Q: What does r2SCAN+SOC give for the point defect V_Ga[0] in Ca₂Cu₃Ga (P6₃/mmc) (36-atom host supercell)?
A: The density of states within about 0.4 eV of the Fermi level is 0.448 states/eV per atom.

Q: What does HLE17 give for the point defect Irᵢ[0] in YZrIr (P31m) (27-atom host supercell)?
A: The density of states within about 0.4 eV of the Fermi level is 0.985 states/eV per atom.

Task: estimate the HSEsol result for SrAu₂In (R3̄m).
Answer: density of states within about 0.4 eV of the Fermi level 0.383 states/eV per atom

Q: What does r2SCAN+D3(BJ) give for the point defect Sc_Zr in Zr₄AuAs (P4/mcc) (substituted fraction x = 1/16)?
A: The density of states within about 0.4 eV of the Fermi level is 0.753 states/eV per atom.

Task: estimate the HSE06 result for the point defect Ta_Ti (next to 8 Fe) in Ti₄Fe₃Ni (Pmmm) (substituted fraction x = 1/16).
Answer: density of states within about 0.4 eV of the Fermi level 0.488 states/eV per atom

Task: estimate the HSE06 result for a neutral Ga vacancy in CaIn6Ga (P4/mmm) (32-atom cell).
Answer: density of states within about 0.4 eV of the Fermi level 0.411 states/eV per atom

Task: estimate the HSE06 result for Au3Cu5 (Cmmm).
Answer: density of states within about 0.4 eV of the Fermi level 0.207 states/eV per atom

Task: estimate the LDA result for Ir₂CuPd (F222).
Answer: density of states within about 0.4 eV of the Fermi level 0.928 states/eV per atom

Q: What does r2SCAN-L give for Sn substituting for Cu in CaCuO2 (P4/mmm) (12.5% Sn)?
A: The density of states within about 0.4 eV of the Fermi level is 0.120 states/eV per atom.

Task: estimate the LDA result for gamma-Ti₃O₅ (C2/c).
Answer: density of states within about 0.4 eV of the Fermi level 0.713 states/eV per atom

Q: What does r2SCAN-L give for the point defect I_Se in Sb₃Se₂ (R3̄m) (substituted fraction x = 1/14)?
A: The density of states within about 0.4 eV of the Fermi level is 0.479 states/eV per atom.

Q: What does HSE12s give for a neutral Ti-on-Ag antisite in Ti2AgAl3 (P3m1) (24-atom cell)?
A: The density of states within about 0.4 eV of the Fermi level is 0.528 states/eV per atom.